Simulation summary

Fe3Co4Ga [#123] by BEEF-vdW (remark: doubtful: it includes the strain energy of another functional's geometry) -> energy of formation -0.13 eV per atom
TiRuO3 [#161] by PBEsol+DMFT -> largest lasting moment of a d shell in the paramagnet 0.037 μB, largest instantaneous moment of a d shell 1.147 μB
CdGa2PbAs4 [#121] by r²SCAN -> shear modulus (Hill average) 30.73 GPa, Young's modulus (Hill average) 78.53 GPa, elastic constant C11 85.72 GPa, elastic constant C12 45.73 GPa, elastic constant C13 44.64 GPa, elastic constant C33 88.49 GPa
InSbTe2 [#123] by GGA-PBEsol (remark: without LO-TO splitting) -> top optical phonon 115 cm⁻¹
CoAgCuAl5 [#156] by HSE (remark: doubtful: it includes the strain energy of another functional's geometry) -> energy of formation -0.11 eV per atom
Fe2Pd2Ni5 [#12], (010) plane strained biaxially by +1.5% by HSE -> density of states within about 0.2 eV of the Fermi level 0.340 states/eV per atom, spin polarisation near the Fermi level -40.85 %, largest spin moment on one atom 3.473 μB
BaSrGa6AlIn [#44], (010) plane strained biaxially by +1% by r²SCAN -> longest distance from In to its first shell of neighbours 2.803 Å, strain normal to the (010) plane -0.837 %
C2I4O2Pt2 [#15], (010) plane strained biaxially by +1.6% by rVV10 (remark: doubtful) -> hole mass (harmonic mean over directions) 2.017 m_e